Simulation summary

A sheet of SiAs2 was studied in HSE06, where its calculated widest gap near the Fermi level equals 2.115 eV and its calculated gap between filled and empty levels equals 2.115 eV.

The (100) surface of CdZnS2 [Pmn21] (3.9 Å film) was studied in r2SCAN, where its electron affinity equals 3.38 eV.

A Te(S) center in monoclinic Ag2Al2SSe3 [C2] (site fraction 1/4) was studied in HSE06 (remark: doubtful: it includes the strain energy of another functional's geometry), where its substitution energy equals 0.95 eV.

Within PET-MAD-S 1.6 (machine-learned potential), orthorhombic IrIn3 [Pnma] is found to have a formation energy of -0.26 eV/atom.

A neutral V(Ba) center in rhombohedral BaTiH4 [R-3m] (simulation box of 42 atoms) was studied in HISS (remark: doubtful: the cells may differ in a second way, such as a distortion that only some of them made, so their differences needn't come from the stated change), where its density of states within about 0.4 eV of the Fermi level equals 0.004 states/eV per atom.

Within PET-OMat-S (machine-learned potential), rhombohedral FePt3Ni3 [R3m] is found to have a lowest optical phonon at the zone centre (negative if imaginary) of 40.11 cm⁻¹.

Within PBEsol, a Sn(W) center in MoPt2-type WPt2 (site fraction 1/9) is found to have a density of states within about 0.4 eV of the Fermi level of 0.502 states/eV per atom.

Within r2SCAN, Al substituting for Sn in Au8Sn [I4/mmm] (1 in 8) is found to have a density of states within about 0.4 eV of the Fermi level of 0.304 states/eV per atom.